Task: estimate the HSE06 on r2SCAN geometries result for an O atom (bonded to 3 Zn; 3.15 Å from the defect) at interstitial H (charge -1; as H on metal; nearest metals Zn at 1.8 Å, In at 2.0 Å, In at 2.1 Å, Zn at 2.9 Å and Zn at 2.9 Å) in amorphous In-Zn oxide (In:Zn = 1:2) (remark: such values missed their lab check; a learned potential made the glass; usually not the lowest form at this charge; includes a lasting rearrangement of the glass).
Answer: quadrupole coupling C_Q of ¹⁷O 4.05 MHz

Task: estimate the HSE06 on r2SCAN geometries result for an O atom (bonded to 1 Ga and 3 Zn at 1.84 to 2.10 Å) in amorphous Ga-Zn oxide (Ga:Zn = 1:1) (defect-free, quenched sample 6) (remark: such values missed their lab check; a learned potential made the glass).
Answer: quadrupole coupling C_Q of ¹⁷O -1.62 MHz